DFT results

| compound | system | method | highest force resisting detachment of SiF2 from the surface [eV/Å] | vertical displacement of SiF2 at maximum force [angstrom] | polar emission angle of SiF2 on clearing the surface [deg] | lateral KE of the ejected SiF2 as it comes clear [eV] | ro-vibrational KE of SiF2 upon detachment from the surface [eV] | Ek(slab) when the SiF2 gets clear of the surface [eV] |
|---|---|---|---|---|---|---|---|---|
| initially bare β-Si3N4(10-10), then modified (added HF: 6.8 per nm²) | recoil ejection of SiF2 from the surface, SiF2 with 2 Si-N bonds to the surface given 13.9 eV of translational energy straight out along the normal, its Si starting 2.26 Å under the highest atom, single run in a 1.32 nm² cell at 0 K | r2SCAN molecular dynamics | 7.98 | 1.00 | 11 | 0.03 | 0.60 | 2.66 |